First-principles data

* MgZnO2 (space group P4/mmm): WC computed bandgap energy 1.51 eV [experiment: Mg0.5Zn0.5O (alloy): band gap 4.5 eV (film, metastable solid solution)]
* In2S2Se (space group P-3m1), at the lattice parameters of Sc2S2Se: HSE03 computed bandgap energy 0.00 eV